Relaxed structures from a DFT study of interstitial Be at the threading edge (a-type) dislocation in GaN (P63mc)

They can include metastable forms and reference structures, such as a clean host or a free molecule. Learned potentials proposed many of the starting structures, and made any amorphous part.

The defect in the perfect supercell (BeGa336N336, charge +2), relaxed in r2SCAN:
673
Lattice="17.5099 -19.2996 0 20.6935 19.2996 0 0 0 10.3674" pbc="T T T"
Ga 17.51 -17.465 0.006
Ga 22.337 -14.715 0.012
Ga 11.141 -11.946 0.001
Ga 14.325 -11.948 0.006
Ga 20.696 -11.947 0.006
Ga 23.879 -11.946 0
Ga 12.732 -9.192 0.001
Ga 22.288 -9.191 0
Ga 15.901 -9.142 0.012
Ga 19.119 -9.142 0.012
Ga 14.319 -6.416 0
Ga 17.511 -6.412 0.002
Ga 1.59 -0.923 0
Ga 4.787 -0.937 -0.001
Ga 36.613 -0.923 0
Ga 3.218 1.797 0.012
Ga 6.387 1.827 0.002
Ga 31.817 1.826 0.001
Ga 34.985 1.797 0.011
Ga 7.98 4.593 -0.001
Ga 33.376 4.584 0.012
Ga 15.747 -14.805 0.134
Ga 19.274 -14.805 0.135
Ga 17.51 -11.751 0.135
N 17.51 -17.442 1.944
N 14.344 -11.959 1.945
N 20.676 -11.959 1.944
N 9.556 -9.194 1.948
N 25.464 -9.194 1.948
N 7.962 -6.436 1.947
N 11.146 -6.437 1.948
N 23.875 -6.437 1.947
N 27.058 -6.436 1.945
N 30.243 -6.435 1.944
N 6.369 -3.68 1.948
N 9.553 -3.679 1.947
N 12.734 -3.675 1.948
N 15.918 -3.674 1.948
N 19.103 -3.674 1.948
N 22.286 -3.675 1.946
N 25.467 -3.678 1.945
N 28.651 -3.679 1.945
N 31.835 -3.679 1.946
N 7.961 -0.922 1.949
N 11.144 -0.919 1.947
N 14.327 -0.918 1.945
N 17.511 -0.917 1.945
N 20.694 -0.917 1.944
N 23.877 -0.918 1.944
N 27.059 -0.921 1.945
N 30.242 -0.922 1.947
N 9.553 1.838 1.948
N 12.736 1.839 1.945
N 15.919 1.84 1.943
N 19.102 1.84 1.942
N 22.285 1.84 1.943
N 25.468 1.839 1.944
N 28.65 1.837 1.947
N 11.145 4.596 1.946
N 14.327 4.597 1.943
N 17.511 4.597 1.942
N 20.694 4.597 1.942
N 23.877 4.597 1.943
N 27.059 4.596 1.946
N 9.547 7.351 1.947
N 12.733 7.353 1.944
N 15.918 7.354 1.942
N 19.102 7.354 1.942
N 22.286 7.354 1.942
N 25.47 7.353 1.944
N 28.656 7.351 1.947
N 11.14 10.108 1.945
N 14.325 10.11 1.943
N 17.51 10.111 1.942
N 20.694 10.111 1.943
N 23.878 10.111 1.944
N 27.063 10.109 1.946
N 15.918 12.867 1.944
N 19.102 12.869 1.944
N 22.286 12.869 1.945
N 25.47 12.867 1.946
N 17.511 15.626 1.947
N 20.694 15.628 1.947
N 23.877 15.626 1.948
N 15.9 -14.716 2.02
N 19.12 -14.716 2.021
N 22.291 -14.71 1.96
N 11.15 -11.951 1.951
N 23.87 -11.951 1.951
N 17.51 -11.928 2.021
N 12.741 -9.197 1.951
N 15.92 -9.184 1.961
N 19.101 -9.184 1.961
N 22.279 -9.196 1.951
N 14.325 -6.431 1.952
N 17.51 -6.43 1.954
N 20.695 -6.43 1.951
N 1.591 -0.912 1.951
N 4.778 -0.924 1.952
N 33.425 -0.923 1.95
N 36.613 -0.912 1.95
N 3.191 1.834 1.96
N 6.371 1.835 1.954
N 31.832 1.835 1.953
N 35.013 1.834 1.96
N 7.963 4.595 1.951
N 30.24 4.594 1.95
N 33.423 4.59 1.96
Ga 14.281 -15.651 2.638
Ga 20.739 -15.651 2.639
Ga 17.51 -15.638 2.631
Ga 12.725 -12.871 2.594
Ga 15.907 -12.861 2.631
Ga 19.113 -12.861 2.632
Ga 22.295 -12.871 2.594
Ga 11.139 -10.109 2.591
Ga 14.325 -10.101 2.594
Ga 17.51 -10.058 2.639
Ga 20.695 -10.1 2.594
Ga 23.881 -10.108 2.59
Ga 27.063 -10.109 2.585
Ga 9.55 -7.353 2.587
Ga 25.47 -7.352 2.586
Ga 28.652 -7.354 2.583
Ga 12.733 -7.348 2.59
Ga 15.915 -7.331 2.597
Ga 19.106 -7.33 2.597
Ga 22.288 -7.347 2.589
Ga 4.777 -4.599 2.586
Ga 7.962 -4.599 2.586
Ga 11.144 -4.595 2.587
Ga 14.326 -4.585 2.588
Ga 17.511 -4.582 2.589
Ga 20.696 -4.584 2.588
Ga 23.877 -4.593 2.585
Ga 27.059 -4.597 2.584
Ga 30.241 -4.6 2.584
Ga 3.187 -1.844 2.589
Ga 6.375 -1.847 2.589
Ga 9.557 -1.841 2.586
Ga 12.737 -1.834 2.585
Ga 15.92 -1.831 2.585
Ga 19.103 -1.83 2.584
Ga 22.285 -1.833 2.584
Ga 25.466 -1.838 2.583
Ga 28.646 -1.843 2.585
Ga 31.828 -1.847 2.587
Ga 35.016 -1.844 2.588
Ga 1.6 0.911 2.594
Ga 4.793 0.903 2.597
Ga 7.971 0.912 2.589
Ga 11.15 0.919 2.585
Ga 14.33 0.922 2.583
Ga 17.512 0.924 2.582
Ga 20.693 0.923 2.582
Ga 23.874 0.921 2.582
Ga 27.054 0.917 2.584
Ga 30.232 0.912 2.588
Ga 33.41 0.903 2.596
Ga 36.603 0.911 2.594
Ga 6.389 3.668 2.597
Ga 9.563 3.674 2.588
Ga 12.741 3.677 2.584
Ga 15.921 3.679 2.581
Ga 19.102 3.679 2.581
Ga 22.283 3.678 2.581
Ga 25.463 3.676 2.583
Ga 28.641 3.673 2.587
Ga 31.814 3.667 2.596
Ga 7.966 6.432 2.589
Ga 11.147 6.434 2.584
Ga 14.329 6.434 2.582
Ga 17.511 6.435 2.581
Ga 20.693 6.435 2.581
Ga 23.875 6.434 2.582
Ga 27.056 6.433 2.584
Ga 30.237 6.432 2.589
Ga 12.736 9.19 2.583
Ga 15.919 9.19 2.581
Ga 19.102 9.19 2.581
Ga 22.285 9.19 2.582
Ga 25.467 9.19 2.583
Ga 28.65 9.19 2.586
Ga 14.326 11.946 2.582
Ga 17.51 11.946 2.582
Ga 20.693 11.946 2.583
Ga 23.877 11.946 2.583
Ga 27.06 11.946 2.585
Ga 15.916 14.701 2.584
Ga 19.101 14.701 2.585
Ga 22.286 14.701 2.586
Ga 20.693 17.456 2.59
N 12.736 -12.869 4.546
N 22.284 -12.869 4.546
N 11.146 -10.112 4.543
N 14.329 -10.111 4.546
N 20.691 -10.111 4.546
N 23.874 -10.112 4.543
N 27.059 -10.111 4.538
N 9.554 -7.355 4.54
N 12.737 -7.354 4.543
N 22.283 -7.354 4.542
N 25.466 -7.354 4.538
N 28.651 -7.354 4.536
N 15.918 -7.348 4.548
N 19.103 -7.348 4.548
N 4.776 -4.595 4.539
N 7.962 -4.598 4.539
N 11.145 -4.597 4.54
N 14.327 -4.593 4.541
N 17.51 -4.592 4.541
N 20.694 -4.593 4.54
N 23.875 -4.597 4.538
N 27.058 -4.597 4.537
N 30.242 -4.597 4.537
N 3.184 -1.837 4.542
N 6.371 -1.841 4.541
N 9.554 -1.84 4.539
N 12.736 -1.838 4.538
N 15.919 -1.836 4.538
N 19.102 -1.836 4.537
N 22.285 -1.837 4.536
N 25.467 -1.839 4.536
N 28.65 -1.84 4.537
N 31.833 -1.841 4.54
N 35.019 -1.837 4.541
N 1.593 0.92 4.546
N 4.78 0.915 4.548
N 7.963 0.917 4.542
N 11.145 0.919 4.538
N 14.328 0.92 4.536
N 17.511 0.921 4.535
N 20.694 0.921 4.535
N 23.876 0.919 4.535
N 27.058 0.918 4.537
N 30.241 0.917 4.541
N 33.424 0.915 4.547
N 36.611 0.92 4.546
N 6.372 3.673 4.548
N 9.554 3.675 4.54
N 12.736 3.676 4.536
N 15.919 3.678 4.534
N 19.102 3.678 4.534
N 22.285 3.677 4.534
N 25.467 3.676 4.536
N 28.649 3.675 4.54
N 31.831 3.673 4.547
N 7.958 6.432 4.542
N 11.142 6.433 4.537
N 14.326 6.434 4.535
N 17.51 6.435 4.534
N 20.694 6.435 4.534
N 23.878 6.434 4.535
N 27.062 6.433 4.537
N 30.246 6.432 4.542
N 12.733 9.191 4.536
N 15.918 9.192 4.534
N 19.102 9.192 4.534
N 22.286 9.192 4.535
N 25.47 9.191 4.536
N 28.655 9.189 4.539
N 14.326 11.948 4.535
N 17.51 11.949 4.535
N 20.694 11.949 4.536
N 23.878 11.948 4.537
N 27.062 11.947 4.538
N 15.918 14.705 4.537
N 19.102 14.706 4.538
N 22.286 14.706 4.539
N 20.694 17.464 4.543
N 14.314 -15.632 4.572
N 17.51 -15.627 4.571
N 20.706 -15.632 4.572
N 15.916 -12.866 4.571
N 19.104 -12.867 4.571
N 17.51 -10.096 4.572
Ga 17.51 -17.485 5.182
Ga 15.903 -14.714 5.178
Ga 19.117 -14.714 5.179
Ga 22.307 -14.706 5.192
Ga 11.132 -11.946 5.182
Ga 14.308 -11.938 5.183
Ga 17.51 -11.931 5.179
Ga 20.713 -11.938 5.182
Ga 23.888 -11.945 5.181
Ga 9.546 -9.189 5.179
Ga 12.727 -9.184 5.182
Ga 15.908 -9.172 5.193
Ga 19.112 -9.172 5.193
Ga 22.294 -9.183 5.181
Ga 25.474 -9.188 5.178
Ga 7.958 -6.435 5.178
Ga 11.14 -6.431 5.179
Ga 14.322 -6.422 5.182
Ga 17.511 -6.42 5.184
Ga 20.7 -6.422 5.181
Ga 23.881 -6.429 5.178
Ga 27.062 -6.433 5.176
Ga 30.244 -6.436 5.175
Ga 6.37 -3.682 5.178
Ga 9.553 -3.678 5.178
Ga 12.734 -3.671 5.178
Ga 15.918 -3.668 5.179
Ga 19.104 -3.667 5.178
Ga 22.288 -3.67 5.177
Ga 25.469 -3.675 5.176
Ga 28.65 -3.679 5.176
Ga 31.833 -3.683 5.176
Ga 1.594 -0.931 5.181
Ga 4.783 -0.931 5.182
Ga 7.965 -0.924 5.179
Ga 11.146 -0.918 5.177
Ga 14.328 -0.915 5.176
Ga 17.511 -0.913 5.176
Ga 20.694 -0.914 5.175
Ga 23.876 -0.917 5.175
Ga 27.057 -0.921 5.176
Ga 30.238 -0.925 5.178
Ga 33.42 -0.931 5.181
Ga 36.609 -0.931 5.181
Ga 3.195 1.819 5.193
Ga 6.379 1.831 5.184
Ga 9.559 1.836 5.179
Ga 12.739 1.84 5.176
Ga 15.921 1.842 5.174
Ga 19.102 1.842 5.173
Ga 22.284 1.841 5.173
Ga 25.465 1.838 5.175
Ga 28.644 1.835 5.178
Ga 31.824 1.83 5.183
Ga 35.008 1.818 5.192
Ga 7.973 4.594 5.181
Ga 11.15 4.596 5.177
Ga 14.33 4.597 5.174
Ga 17.511 4.598 5.173
Ga 20.693 4.597 5.173
Ga 23.874 4.596 5.174
Ga 27.053 4.595 5.176
Ga 30.231 4.594 5.181
Ga 33.406 4.593 5.192
Ga 9.558 7.353 5.178
Ga 12.738 7.353 5.174
Ga 15.92 7.353 5.173
Ga 19.102 7.353 5.172
Ga 22.284 7.353 5.173
Ga 25.465 7.353 5.175
Ga 28.646 7.353 5.178
Ga 11.146 10.109 5.175
Ga 14.328 10.109 5.174
Ga 17.51 10.108 5.173
Ga 20.693 10.108 5.173
Ga 23.876 10.108 5.175
Ga 27.058 10.109 5.176
Ga 15.918 12.863 5.175
Ga 19.101 12.863 5.175
Ga 22.285 12.863 5.176
Ga 25.469 12.863 5.176
Ga 17.508 15.616 5.178
Ga 20.693 15.616 5.178
Ga 23.879 15.617 5.178
N 17.51 -17.476 7.146
N 15.911 -14.71 7.14
N 19.109 -14.71 7.141
N 22.291 -14.707 7.145
N 11.144 -11.95 7.137
N 14.315 -11.942 7.146
N 17.51 -11.941 7.141
N 20.705 -11.942 7.146
N 23.876 -11.95 7.137
N 9.554 -9.193 7.133
N 12.737 -9.192 7.138
N 15.916 -9.186 7.145
N 19.104 -9.186 7.145
N 22.283 -9.192 7.137
N 25.466 -9.193 7.132
N 7.961 -6.436 7.131
N 11.145 -6.435 7.133
N 14.325 -6.431 7.135
N 17.51 -6.43 7.137
N 20.695 -6.43 7.134
N 23.876 -6.435 7.131
N 27.059 -6.436 7.129
N 30.243 -6.435 7.128
N 6.369 -3.679 7.131
N 9.553 -3.678 7.131
N 12.734 -3.675 7.131
N 15.918 -3.674 7.132
N 19.103 -3.674 7.131
N 22.286 -3.675 7.13
N 25.468 -3.678 7.129
N 28.651 -3.679 7.129
N 31.835 -3.679 7.129
N 1.593 -0.918 7.137
N 4.778 -0.924 7.135
N 7.961 -0.922 7.132
N 11.144 -0.919 7.13
N 14.327 -0.918 7.129
N 17.511 -0.917 7.128
N 20.694 -0.917 7.128
N 23.877 -0.918 7.128
N 27.059 -0.92 7.129
N 30.242 -0.922 7.131
N 33.426 -0.923 7.134
N 36.611 -0.918 7.136
N 3.188 1.832 7.145
N 6.371 1.835 7.137
N 9.553 1.838 7.132
N 12.736 1.839 7.129
N 15.919 1.84 7.127
N 19.102 1.84 7.126
N 22.285 1.84 7.127
N 25.468 1.839 7.128
N 28.65 1.837 7.131
N 31.832 1.835 7.136
N 35.016 1.832 7.145
N 7.963 4.595 7.134
N 11.145 4.596 7.129
N 14.327 4.597 7.127
N 17.511 4.597 7.126
N 20.694 4.597 7.126
N 23.876 4.597 7.127
N 27.059 4.596 7.129
N 30.24 4.595 7.134
N 33.422 4.593 7.145
N 9.55 7.351 7.131
N 12.734 7.353 7.128
N 15.918 7.354 7.126
N 19.102 7.354 7.126
N 22.286 7.354 7.126
N 25.47 7.353 7.128
N 28.654 7.352 7.132
N 11.141 10.108 7.128
N 14.326 10.11 7.127
N 17.51 10.111 7.126
N 20.694 10.111 7.127
N 23.878 10.11 7.128
N 27.063 10.109 7.13
N 15.918 12.867 7.128
N 19.102 12.868 7.128
N 22.286 12.868 7.129
N 25.47 12.866 7.13
N 17.51 15.624 7.131
N 20.694 15.626 7.132
N 23.878 15.624 7.132
Ga 17.51 -15.656 7.694
Ga 15.891 -12.852 7.694
Ga 19.129 -12.852 7.694
Ga 14.303 -15.638 7.768
Ga 20.717 -15.638 7.768
Ga 12.715 -12.872 7.777
Ga 22.305 -12.872 7.776
Ga 11.138 -10.108 7.772
Ga 14.321 -10.092 7.777
Ga 17.51 -10.084 7.768
Ga 20.699 -10.092 7.776
Ga 23.883 -10.107 7.772
Ga 27.064 -10.109 7.769
Ga 9.55 -7.352 7.77
Ga 25.471 -7.351 7.769
Ga 28.653 -7.354 7.767
Ga 12.732 -7.346 7.773
Ga 15.916 -7.332 7.775
Ga 19.105 -7.332 7.774
Ga 22.289 -7.344 7.772
Ga 4.777 -4.6 7.769
Ga 7.962 -4.599 7.77
Ga 11.144 -4.594 7.77
Ga 14.326 -4.585 7.771
Ga 17.511 -4.582 7.771
Ga 20.696 -4.584 7.77
Ga 23.878 -4.592 7.768
Ga 27.059 -4.597 7.767
Ga 30.241 -4.6 7.767
Ga 3.189 -1.847 7.772
Ga 6.375 -1.846 7.771
Ga 9.557 -1.841 7.77
Ga 12.737 -1.834 7.769
Ga 15.92 -1.831 7.768
Ga 19.103 -1.83 7.768
Ga 22.285 -1.833 7.767
Ga 25.466 -1.838 7.767
Ga 28.646 -1.842 7.768
Ga 31.828 -1.847 7.77
Ga 35.014 -1.847 7.771
Ga 1.605 0.904 7.776
Ga 4.792 0.905 7.774
Ga 7.971 0.913 7.772
Ga 11.15 0.919 7.769
Ga 14.33 0.922 7.767
Ga 17.512 0.924 7.766
Ga 20.693 0.923 7.766
Ga 23.874 0.921 7.766
Ga 27.054 0.917 7.768
Ga 30.232 0.912 7.771
Ga 33.411 0.905 7.774
Ga 36.598 0.903 7.776
Ga 6.388 3.668 7.774
Ga 9.563 3.674 7.77
Ga 12.741 3.677 7.767
Ga 15.921 3.679 7.765
Ga 19.102 3.679 7.764
Ga 22.283 3.678 7.765
Ga 25.463 3.676 7.766
Ga 28.641 3.673 7.769
Ga 31.816 3.667 7.774
Ga 7.969 6.432 7.772
Ga 11.148 6.433 7.768
Ga 14.329 6.434 7.765
Ga 17.511 6.435 7.764
Ga 20.693 6.434 7.764
Ga 23.875 6.434 7.766
Ga 27.055 6.433 7.768
Ga 30.235 6.431 7.772
Ga 12.736 9.19 7.766
Ga 15.919 9.19 7.765
Ga 19.102 9.19 7.765
Ga 22.284 9.19 7.765
Ga 25.467 9.19 7.767
Ga 28.649 9.19 7.769
Ga 14.326 11.945 7.766
Ga 17.509 11.945 7.766
Ga 20.693 11.945 7.766
Ga 23.877 11.945 7.767
Ga 27.06 11.946 7.769
Ga 15.915 14.7 7.768
Ga 19.101 14.7 7.769
Ga 22.286 14.7 7.769
Ga 20.693 17.454 7.771
Be 17.512 -13.786 9.507
N 14.272 -15.656 9.728
N 20.748 -15.656 9.729
N 17.511 -15.449 9.723
N 16.071 -12.956 9.723
N 18.95 -12.956 9.724
N 12.766 -12.879 9.732
N 22.254 -12.879 9.732
N 11.153 -10.116 9.726
N 14.353 -10.132 9.732
N 20.668 -10.131 9.732
N 23.867 -10.116 9.725
N 27.055 -10.112 9.722
N 17.51 -10.048 9.729
N 9.556 -7.357 9.723
N 12.743 -7.362 9.727
N 22.278 -7.362 9.726
N 25.464 -7.357 9.722
N 28.649 -7.355 9.72
N 15.916 -7.334 9.728
N 19.105 -7.334 9.728
N 4.775 -4.593 9.723
N 7.963 -4.599 9.723
N 11.147 -4.6 9.724
N 14.326 -4.59 9.724
N 17.511 -4.588 9.724
N 20.695 -4.589 9.723
N 23.874 -4.6 9.722
N 27.058 -4.599 9.72
N 30.241 -4.598 9.72
N 3.18 -1.829 9.726
N 6.373 -1.844 9.724
N 9.555 -1.842 9.723
N 12.736 -1.837 9.722
N 15.919 -1.835 9.721
N 19.102 -1.835 9.721
N 22.285 -1.836 9.72
N 25.466 -1.841 9.72
N 28.648 -1.842 9.721
N 31.831 -1.844 9.723
N 35.023 -1.828 9.726
N 4.791 0.906 9.728
N 7.967 0.914 9.725
N 11.146 0.918 9.722
N 14.328 0.921 9.72
N 17.511 0.921 9.719
N 20.694 0.921 9.718
N 23.876 0.92 9.719
N 27.057 0.917 9.721
N 30.237 0.914 9.724
N 33.413 0.906 9.727
N 1.587 0.951 9.732
N 36.617 0.951 9.732
N 6.386 3.668 9.728
N 9.558 3.674 9.723
N 12.737 3.677 9.72
N 15.919 3.678 9.718
N 19.102 3.678 9.717
N 22.285 3.678 9.718
N 25.467 3.676 9.719
N 28.646 3.674 9.723
N 31.818 3.668 9.727
N 7.948 6.431 9.726
N 11.139 6.433 9.721
N 14.325 6.435 9.719
N 17.51 6.435 9.717
N 20.694 6.435 9.717
N 23.879 6.435 9.719
N 27.065 6.434 9.722
N 30.255 6.431 9.726
N 12.732 9.191 9.719
N 15.918 9.192 9.718
N 19.102 9.193 9.718
N 22.286 9.192 9.718
N 25.471 9.191 9.72
N 28.658 9.189 9.723
N 14.326 11.948 9.719
N 23.878 11.949 9.72
N 27.063 11.947 9.722
N 17.511 11.95 9.719
N 20.694 11.95 9.72
N 15.919 14.708 9.721
N 19.103 14.71 9.722
N 22.285 14.709 9.722
N 20.694 17.472 9.725
Ga 9.549 -9.191 10.363
Ga 25.471 -9.19 10.362
Ga 7.96 -6.437 10.361
Ga 11.143 -6.435 10.363
Ga 20.702 -6.415 10.366
Ga 23.878 -6.433 10.362
Ga 27.061 -6.435 10.36
Ga 30.243 -6.437 10.359
Ga 6.371 -3.684 10.362
Ga 9.554 -3.68 10.362
Ga 12.733 -3.67 10.362
Ga 15.918 -3.666 10.362
Ga 19.104 -3.665 10.362
Ga 22.289 -3.668 10.361
Ga 25.468 -3.677 10.359
Ga 28.649 -3.68 10.359
Ga 31.831 -3.685 10.361
Ga 7.967 -0.926 10.363
Ga 11.147 -0.918 10.361
Ga 14.328 -0.914 10.36
Ga 17.511 -0.912 10.359
Ga 20.695 -0.913 10.359
Ga 23.877 -0.916 10.358
Ga 27.056 -0.922 10.359
Ga 30.236 -0.927 10.362
Ga 33.416 -0.937 10.366
Ga 9.561 1.836 10.363
Ga 12.74 1.84 10.359
Ga 15.921 1.842 10.358
Ga 19.103 1.842 10.357
Ga 22.284 1.841 10.357
Ga 25.464 1.839 10.359
Ga 28.642 1.834 10.362
Ga 11.152 4.596 10.361
Ga 14.331 4.597 10.358
Ga 17.512 4.598 10.356
Ga 20.693 4.598 10.356
Ga 23.873 4.597 10.357
Ga 27.051 4.595 10.36
Ga 30.223 4.593 10.366
Ga 9.553 7.353 10.362
Ga 12.737 7.353 10.358
Ga 15.919 7.354 10.357
Ga 19.102 7.354 10.356
Ga 22.284 7.353 10.357
Ga 25.467 7.353 10.359
Ga 28.65 7.353 10.362
Ga 11.144 10.108 10.359
Ga 14.327 10.109 10.357
Ga 17.51 10.109 10.357
Ga 20.693 10.109 10.357
Ga 23.876 10.109 10.358
Ga 27.059 10.109 10.36
Ga 15.918 12.864 10.358
Ga 19.102 12.864 10.359
Ga 22.285 12.864 10.359
Ga 25.468 12.864 10.36
Ga 17.51 15.62 10.361
Ga 20.693 15.62 10.362
Ga 23.877 15.62 10.362
